Calculated properties

Q: What does HSE06 give for a Pt dopant on a Ni site (next to 8 Ni and 4 Si) in Ni₆SiV (P4/mmm, #123) (8.33% Pt doping) (remark: doubtful: the average over energy may be far from the value at the Fermi level itself, and can even change the other way)?
A: The average DOS within approximately ±0.4 eV of the Fermi level is 0.485 states/eV per atom.

Q: What does PBEsol give for Sb substituting for Pd (9-fold site) in Pd3S (Cmcm) (1 in 24)?
A: The average DOS within approximately ±0.4 eV of the Fermi level is 0.537 states/eV per atom.

Q: What does HSE06 give for neutral antisite Zr on the Mg sublattice in MgNZr₃ (Pmmm, #47) (supercell of 30 atoms)?
A: The average DOS within approximately ±0.4 eV of the Fermi level is 0.533 states/eV per atom.

Q: What does r2SCAN give for AlIr₃V₂ (P4/mmm, #123)?
A: The average DOS within approximately ±0.4 eV of the Fermi level is 0.732 states/eV per atom.